Calculated properties

formula & space group & case & method & remark & result \\
\hline
C2H8CdN2O4Te2 & P21/c, monoclinic & at 8 GPa & revM11 & - & calculated VBM–CBM gap 8.10 eV \\
O12OsY6 & R-3, rhombohedral & - & LAK & - & net spin moment 0.11 Bohr magnetons per atom \\
Ba2Br2MgS2 & I4/mmm, tetragonal & +1.2% equibiaxial strain in (001) & DFT-HSE06 & - & calculated VBM–CBM gap 3.55 eV \\
FeHOSe & Pm, monoclinic & -3% biaxial strain in (010), no Poisson relaxation & DFT-PBEsol & doubtful & spin polarization around the Fermi energy 4.27 % \\